{"compound": "Au (gold)", "space_group": "#225", "system": "isolated [110] nanowire with a diameter of 0.48 nm, made, longitudinal transport at 300 K, 3 atoms per period", "method": "RPBE on rescaled r2SCAN geometries", "remark": "not checked against measurements", "ballistic conductance G with a rigid -0.2 eV shift of the Fermi level [G₀]": 2.89, "ballistic conductance G with a rigid -0.1 eV shift of the Fermi level [G₀]": 2.99, "ballistic conductance G with a rigid +0.1 eV shift of the Fermi level [G₀]": 3.00, "ballistic conductance G with a rigid +0.2 eV shift of the Fermi level [G₀]": 3.03}
{"compound": "ZrN (zirconium mononitride)", "space_group": "#225", "system": "isolated [110] nanowire with a diameter of 0.61 nm, made, 8-atom Zr₄N₄ repeat unit, axial transport at 300 K", "method": "RPBE on rescaled r2SCAN geometries", "remark": "not checked against measurements", "ballistic conductance G with a rigid -0.2 eV shift of the Fermi level [G₀]": 2.92, "ballistic conductance G with a rigid -0.1 eV shift of the Fermi level [G₀]": 2.21, "ballistic conductance G with a rigid +0.1 eV shift of the Fermi level [G₀]": 1.05, "ballistic conductance G with a rigid +0.2 eV shift of the Fermi level [G₀]": 2.96}
{"compound": "RhAl (rhodium aluminide)", "space_group": "#221", "system": "isolated [100] nanowire with a diameter of 0.95 nm, made, 16-atom Al₈Rh₈ repeat unit, axial transport at 300 K", "method": "DFT (r2SCAN)", "remark": "not checked against measurements", "G_ball [G₀]": 7.12, "ballistic conductance per unit area [×10¹⁵ S/m²]": 0.778, "ballistic conductance per unit area normalised by its bulk value": 1.66, "conductivity ratio σ/σ_bulk assuming equal, constant relaxation times": 1.46}
{"compound": "W (tungsten)", "space_group": "#229", "system": "isolated [111] nanowire with a diameter of 1.19 nm, made, longitudinal transport at 300 K, 19 atoms per period", "method": "PBEsol + non-self-consistent spin-orbit coupling on rescaled r2SCAN geometries", "remark": "not checked against measurements", "ballistic conductance G with a rigid -0.2 eV shift of the Fermi level [G₀]": 15.5, "ballistic conductance G with a rigid -0.1 eV shift of the Fermi level [G₀]": 14.6, "ballistic conductance G with a rigid +0.1 eV shift of the Fermi level [G₀]": 17.1, "ballistic conductance G with a rigid +0.2 eV shift of the Fermi level [G₀]": 16.3}
{"compound": "Al₃Sc (scandium trialuminide)", "space_group": "#221", "system": "isolated [110] nanowire with a diameter of 0.47 nm, made, 6-atom Al₄Sc₂ repeat unit, axial transport at 300 K", "method": "RPBE on rescaled r2SCAN geometries", "remark": "not checked against measurements", "G_ball [G₀]": 2.26, "ballistic conductance per unit area [×10¹⁵ S/m²]": 0.966, "ballistic conductance per unit area normalised by its bulk value": 1.72, "conductivity ratio σ/σ_bulk assuming equal, constant relaxation times": 0.816}
{"compound": "VSi2", "space_group": "P6222", "system": "free-standing 0.79 nm diameter [2-1-10] nanowire, 18 atoms per repeat, as V6Si12, 300 K, current along the wire", "method": "DFT (r2SCAN)", "remark": "not checked against measurements; partly reconstructed from the ideal cut; magnetic here, unlike the bulk, perhaps spuriously; functionals differ widely on its moments", "G_ball [G₀]": 2.06, "ballistic conductance per unit area [×10¹⁵ S/m²]": 0.322, "ballistic conductance per unit area normalised by its bulk value": 0.789, "conductivity ratio σ/σ_bulk assuming equal, constant relaxation times": 0.758, "percentage of ballistic conductance from the spin channel that dominates transport [%]": 50}
{"compound": "Pt (platinum)", "space_group": "#225", "system": "isolated [100] nanowire with a diameter of 1.48 nm, made, longitudinal transport at 300 K, 45 atoms per period", "method": "RPBE on rescaled PBEsol geometries", "remark": "not checked against measurements; the k-mesh may miscount a channel", "ballistic conductance G with a rigid -0.2 eV shift of the Fermi level [G₀]": 22.0, "ballistic conductance G with a rigid -0.1 eV shift of the Fermi level [G₀]": 22.0, "ballistic conductance G with a rigid +0.1 eV shift of the Fermi level [G₀]": 21.1, "ballistic conductance G with a rigid +0.2 eV shift of the Fermi level [G₀]": 21.1}
{"compound": "NbAs (niobium arsenide)", "space_group": "#109", "system": "isolated [110] nanowire with a diameter of 0.61 nm, made, 8-atom Nb₄As₄ repeat unit, axial transport at 300 K", "method": "PBEsol + non-self-consistent spin-orbit coupling on rescaled r2SCAN geometries", "remark": "not checked against measurements; partly reconstructed from the ideal cut", "ballistic conductance G with a rigid -0.2 eV shift of the Fermi level [G₀]": 3.06, "ballistic conductance G with a rigid -0.1 eV shift of the Fermi level [G₀]": 3.00, "ballistic conductance G with a rigid +0.1 eV shift of the Fermi level [G₀]": 3.00, "ballistic conductance G with a rigid +0.2 eV shift of the Fermi level [G₀]": 3.00}
{"compound": "Cu (copper)", "space_group": "#225", "system": "isolated [110] nanowire with a diameter of 0.76 nm, made, longitudinal transport at 300 K, 10 atoms per period", "method": "RPBE on rescaled r2SCAN geometries", "remark": "not checked against measurements", "G_ball [G₀]": 8.00, "ballistic conductance per unit area [×10¹⁵ S/m²]": 1.30, "ballistic conductance per unit area normalised by its bulk value": 1.16, "conductivity ratio σ/σ_bulk assuming equal, constant relaxation times": 1.11}
{"compound": "Ru (ruthenium metal)", "space_group": "#194", "system": "isolated [101̄0] nanowire with a diameter of 0.94 nm, made, longitudinal transport at 300 K, 24 atoms per period", "method": "RPBE on rescaled r2SCAN geometries", "remark": "not checked against measurements; functionals differ widely on its moments", "G_ball [G₀]": 7.16, "ballistic conductance per unit area [×10¹⁵ S/m²]": 0.785, "ballistic conductance per unit area normalised by its bulk value": 0.567, "conductivity ratio σ/σ_bulk assuming equal, constant relaxation times": 0.177, "majority-spin fraction of the ballistic conductance [%]": 50}
{"compound": "CoSi", "space_group": "P213", "system": "free-standing 0.43 nm diameter [100] nanowire, 6 atoms per repeat, as Co3Si3, 300 K, current along the wire", "method": "PBEsol on rescaled r2SCAN geometries", "remark": "not checked against measurements; partly reconstructed from the ideal cut; functionals differ widely on its moments", "G_ball [G₀]": 1.78, "ballistic conductance per unit area [×10¹⁵ S/m²]": 0.956, "ballistic conductance per unit area normalised by its bulk value": 12.6, "conductivity ratio σ/σ_bulk assuming equal, constant relaxation times": 25.0, "majority-spin fraction of the ballistic conductance [%]": 57}
{"compound": "Ir (iridium)", "space_group": "#225", "system": "isolated [100] nanowire with a diameter of 1.23 nm, made, longitudinal transport at 300 K, 32 atoms per period", "method": "PBEsol on rescaled r2SCAN geometries", "remark": "not checked against measurements", "G_ball [G₀]": 16.3, "ballistic conductance per unit area [×10¹⁵ S/m²]": 1.08, "ballistic conductance per unit area normalised by its bulk value": 0.523, "conductivity ratio σ/σ_bulk assuming equal, constant relaxation times": 0.226}